Computed values

| Crystal | Symmetry | Case | Functional | Remark | ΔEf [eV] |
|---|---|---|---|---|---|
| TaTi7C4 | R3m | neutral nitrogen interstitial (N_i), 24-atom cell, chemical potentials of the pure elements | HSE | doubtful: it includes the strain energy of another functional's geometry | -4.0 |
| WMoRh2 | Pmm2 | neutral Rh-on-Mo antisite, 32-atom cell, from the pure elements | r²SCAN+rVV10+SOC | - | -0.4 |
| Pb7Se4Te3 | Cm | neutral tellurium self-interstitial (Te_i), 42-atom cell, chemical potentials of the pure elements | DFT-LDA | doubtful: it includes the strain energy of another functional's geometry | 1.1 |
| TaHf4C5 | R-3m | neutral tantalum-on-hafnium antisite (TaHf) (site 1 of 2), 30-atom cell, chemical potentials of the pure elements | GGA-PBEsol | doubtful | 0.5 |
| GaCo2Cr | P4/mmm | neutral cobalt vacancy (VCo), 32-atom cell, chemical potentials of the pure elements | HSE | doubtful: it includes the strain energy of another functional's geometry | 1.1 |
| Zn4Cd2S3Se3 | P3m1 | neutral zinc self-interstitial (Zn_i), 48-atom cell, chemical potentials of the pure elements | PET-OMat-S (machine-learned potential) | - | 1.8 |
| Pd6TaHf | P63/mmc | neutral carbon interstitial (C_i), 32-atom cell, chemical potentials of the pure elements | PET-OMat-S (machine-learned potential) | - | 1.9 |
| In9Y2Mg | P4/mmm | neutral yttrium vacancy (VY), 24-atom cell, chemical potentials of the pure elements | HSE | doubtful: it includes the strain energy of another functional's geometry | 2.3 |
| Al3GaPd4 | R3 | neutral gallium vacancy (VGa), 32-atom cell, chemical potentials of the pure elements | r²SCAN | - | 2.2 |
| A15 Mo3Ge | - | neutral germanium vacancy (VGe), 32-atom supercell, Ge-rich conditions | GGA-PBEsol | - | 3.2 |
| GaCsSe2 | C2/c | neutral gallium vacancy (VGa), 32-atom cell, chemical potentials of the pure elements | HSE | doubtful: it includes the strain energy of another functional's geometry | 4.0 |
| Hf2Se3 | P21/m | neutral selenium self-interstitial (Se_i), 30-atom supercell, Se-rich conditions | GGA-PBEsol | doubtful: it relaxed to a cell whose proportions differ from the given one's by over 8% | 1.6 |
| Sn4PdRhCa2 | Amm2 | neutral tin-on-palladium antisite (SnPd), 32-atom cell, chemical potentials of the pure elements | SevenNet-0 (machine-learned potential) | doubtful: it relaxed to a cell whose proportions differ from the given one's by over 8% | 1.4 |
| CdZnTe2 | P-4m2 | neutral O interstitial, 32-atom cell, from the pure elements | r²SCAN | - | -0.4 |
| V2W3N5 | P-6m2 | neutral V-on-W antisite (site 2 of 2), 40-atom cell, from the pure elements | r²SCAN+rVV10 | doubtful: it includes the strain energy of another functional's geometry | -2.8 |
| Sb4Se3 | R-3m | neutral O interstitial, 28-atom cell, Se-rich | r²SCAN+D4 | doubtful: it includes the strain energy of another functional's geometry | -1.0 |